Formula	Symmetry	Case	Functional	Remark	Result
GaAs	-	Ga on the As site adjacent to a Cu dopant on a Ga site, most favourable atomic arrangement for each defect charge	HSE06	-	change in formation energy at a hydrostatic volume change of -1.5% (charge -1, Fermi level at the valence band top) -4 meV; change in formation energy at a hydrostatic volume change of +1.5% (charge -1, Fermi level at the valence band top) -4 meV; change in formation energy at -2% biaxial strain in the (001) plane in the most favourable orientation (charge -1, Fermi level at the valence band top) -195 meV; change in formation energy at +2% biaxial strain in the (001) plane in the most favourable orientation (charge -1, Fermi level at the valence band top) -216 meV; change in formation energy at -1% strain under uniaxial stress along [110] in the most favourable orientation (charge -1, Fermi level at the valence band top) -114 meV; change in formation energy at +1% strain under uniaxial stress along [110] in the most favourable orientation (charge -1, Fermi level at the valence band top) -103 meV
rutile GeO2	P42/mnm	N dopant on an O site adjacent to a F dopant on an O site, charge 0, C2v symmetry, local vibrational mode: the 2nd highest of 2	RPBE at r²SCAN's lattice	its lab check passed, but had no case like this; may lie within the host's longitudinal optical band	harmonic wavenumber 891 cm-1
m-phase HfO2(001) on an amorphous SiO2 layer	-	Si atom (bonded to 1 H at 1.48 Å and 4 O at 1.67 to 1.76 Å; bonded to the added H; 4.7 Å into the amorphous SiO2 from the interface) at interstitial H (charge -1; 4.7 Å into the amorphous SiO2 from the interface) in a stack	PBEsol ΔSCF on HSE06 geometries	atoms' shifts narrowly missed their lab check; one small model of the interface; the frozen core made Si's shifts 12% too large in test molecules	core-level Si 2p binding-energy shift (relative to the mean line inside the amorphous SiO2 without the defect) -2.39 eV; initial-state part of the Si 2p shift (relative to the mean line inside the amorphous SiO2 without the defect) -2.06 eV; final-state (screening) part of the Si 2p shift (relative to the mean line inside the amorphous SiO2 without the defect) -0.33 eV
amorphous Ga-Zn oxide (Ga:Zn = 5:1)	-	O atom (neighbours Ga at 1.86 Å (which has 4 O), Ga at 1.90 Å (5 O), Ga at 1.99 Å (5 O)), defect-free, quenched sample 5, 1 eV broadening, energy scale calibrated to ZnO's measured peak	r²SCAN with a full core hole	not checked against measurements; a learned potential made the glass	peak cross-section of the O K-edge absorption (1st of 5 peaks) 1.26 Mb; peak cross-section of the O K-edge absorption (2nd of 5 peaks) 1.20 Mb; peak cross-section of the O K-edge absorption (3rd of 5 peaks) 0.55 Mb; peak cross-section of the O K-edge absorption (4th of 5 peaks) 0.51 Mb; peak cross-section of the O K-edge absorption (5th of 5 peaks) 0.35 Mb
the reactant complex of the gas-phase ligand exchange HfH3F + BH3 → HfH4 + BH2F	-	singlet	r²SCAN-D4//ωB97X-D3(BJ)	not checked against measurements	enthalpy at 298 K relative to the separated reactants -247.3 kJ/mol
monoclinic (P21/c) Hf0.5Zr0.5O2 with Tb on 6.25% of the cation sites and compensating vacancies on 1.56% of the O sites	-	stress-free, one quasi-random Hf15Zr15Tb2O63 cell	LDA	not checked against measurements	shortest edge of the pseudocubic cell 5.105 Å; middle edge of the pseudocubic cell 5.167 Å; longest edge of the pseudocubic cell 5.259 Å
clean (111) surface of Cu2O	-	N atom (bonded to 2 C, and to Cu of the surface) of intact adsorbed pyridine, coverage = 0.81/nm2	HSE06 ΔSCF on r²SCAN+rVV10 geometries	not checked against measurements; another termination may be more stable; the surface is metastable, as it has a lower form; includes a rearrangement of the slab; less sure, as electrons probably drifted into a level that the hole pulls down	core-level N 1s binding-energy shift (relative to N bonded to 2 C in gaseous pyridine) 0.97 eV
α-cristobalite SiO2(101) with 4.9 single silanols per nm²	-	V atom (in C3H8O3V; bonded to 3 O, and to O of the surface) of the adsorbed product of the step O-VO(OiPr)2* + H2O → O-VO(OH)(OiPr)* + iPrOH (earlier: VO(OiPr)3 binds at O-H and loses OiPr as iPrOH), coverage 0.61 per nm²	r²SCAN ΔSCF on r²SCAN+rVV10 geometries	not checked against measurements; the product may have lower forms; less sure, as electrons probably drifted into a level that the hole pulls down; less sure for a transition metal in a compound	core-level V 2p3/2 binding-energy shift (relative to V bonded to 4 O in gaseous VO(OiPr)3) 0.85 eV; final-state (screening) part of the V 2p3/2 shift (relative to V bonded to 4 O in gaseous VO(OiPr)3) -0.44 eV
GeO2/Ge(001)	-	O atom (bonded to 2 Ge at 1.76 Å with an angle of 136°; 3.5 Å from the defect's centre; 0.9 Å into the amorphous GeO2 from the interface) at a Ge dangling bond (backed by three Ge) (charge 0; spin moment 1 μB; 1.5 Å into the Ge from the interface) in a stack	r²SCAN ΔSCF on HSE06 geometries	atoms' shifts narrowly missed their lab check; one small model of the interface; the mean of any spin-split line	core-level O 1s binding-energy shift (relative to the same atom without the defect) -0.07 eV
MoC	P-6m2	vacancy-mediated migration of Fe, on the C sublattice, in a pair with one C vacancy	RPBE on r²SCAN geometries	the same calculation in r2SCAN missed its lab check; a lower path may be missing	activation energy of diffusion at a fixed vacancy concentration 2.11 eV
Ru(CH2CHCH2)2(cod) adsorbed on Ru(0001) precovered with 10.1 H per nm²	-	1.59 nm² cell, cod: 1,5-cyclooctadiene	rev-vdW-DF2	the search may have missed a lower arrangement of the layer	net Bader charge on the adsorbate 0.11 e; work function change on adsorption -1.23 eV; highest harmonic wavenumber of the adsorbate 3119 cm-1
antipolar o-HfO2 (Pbca) with uncompensated V_O on 3.12% of O sites	-	epitaxially constrained to the polar phase's +2% biaxially strained (111) plane, in its own most stable orientation, Hf32O62 cell	HSE06 on r²SCAN+rVV10 geometries	not checked against measurements	calculated band gap (counting any defect levels) 2.14 eV
aqueous equilibrium [V(H2O)6]³⁺ + C2H4O7P2⁴⁻ ⇌ [V(C2H5O7P2)(OH)(H2O)3]⁻ + 2 H2O	-	ligand, in any protonation state: 1-hydroxyethane-1,1-diphosphonate	ωB97M-V/SMD//B3LYP-D4 with no outer waters	this method missed its lab check; the method's mean absolute error on like measurements is 9.3 log units	log10 of the binding constant at 25 °C 51.2; standard Gibbs energy of reaction at 25 °C -292.5 kJ/mol
clean (111) surface of Pt	-	reaction F* + SiF3* → SiF4 (ligand's removal by a reducing agent's fragment; following SiF4 → SiF3* + F*; the grafted Si is bonded to one Pt of the surface), cell cross-section 1.07 nm² parallel to the surface	r²SCAN+rVV10	its electronic state is in doubt	zero-point correction to the activation barrier -0.01 eV; zero-point correction to the reaction energy (to the separated products) 0.02 eV
trisilylamine adsorbed on GaN(0001), with OH on three in four of the top Ga atoms and H2O on the rest	-	undissociated, 0.95 molecules/nm²	r²SCAN+rVV10	the slab has an unscreened polarization field; the surface is metastable, as it has a lower form	deformation energy of the surface 0.01 eV; deformation energy of the adsorbate 0.05 eV; interaction energy of the deformed adsorbate and surface -0.55 eV; nonlocal dispersion term of the adsorption energy -0.34 eV
bixbyite In2O3	-	N dopant on an O site adjacent to a Ga dopant on an In site, charge +3, C1 symmetry, local vibrational mode: the only one, mainly a stretch of O-N	PBEsol at r²SCAN's lattice	its lab check passed, but had no case like this	harmonic wavenumber 1412 cm-1